Calculated properties

Formula & Space group & System & Theory & Remark & Result \\
\hline
hexagonal La2O3 & P-3m1 & interstitial F, in the growth that favours it most, with chemical potentials relative to the elements of -3.82 eV for F & r²SCAN with HSE06 band edges & a lower state may be missing; the guest may have taken a host atom's site; not checked against measurements & charge-state +1 formation energy (EF at the VB maximum) 0.08 eV \\
YAG (Y3Al5O12) & Ia-3d, No. 230 & O-site P (P_O), chemical potentials referenced to the elemental phases & HSE06 & an unsure finite-size correction; not checked against measurements & charge-state +5 formation energy (EF at the VB maximum) -5.89 eV \\
ZrO2 & Pca21, No. 29 & Zr-site Mg (Mg_Zr), under the most favourable growth conditions for the dopant, Δμ_Mg = -4.85 eV and Δμ_Zr = -8.99 eV relative to the elemental phases & r²SCAN with HSE06 band edges & not checked against measurements & charge-state 0 formation energy (EF at the VB maximum) 3.03 eV; charge-state -1 formation energy (EF at the VB maximum) 4.47 eV; charge-state -2 formation energy (EF at the VB maximum) 5.60 eV; formation energy with the Fermi level at midgap 0.10 eV \\
4H-SiC & P63mc, No. 186 & C-site K (K_C), substitutional 2b site bonded to 4 Si, mean bond length at the site 1.88 Å, chemical-potential limit that minimises the formation energy, μ_K − μ_K(elemental) = -0.28 eV, μ_C − μ_C(elemental) = -0.59 eV & r²SCAN with HSE06 band edges & a lower state may be missing; not converged with the cell's size; an unsure finite-size correction; not checked against measurements & charge-state +4 formation energy (EF at the VB maximum) 6.11 eV; charge-state +3 formation energy (EF at the VB maximum) 7.14 eV \\